Compound	Symmetry	Theory	Remark	Excess enthalpy over a mechanical mixture of C2/m MoP2 and C2/m MoAs2 [meV/atom]
AsMoP	Cm	LAK	doubtful: it includes the strain energy of another functional's geometry	25.09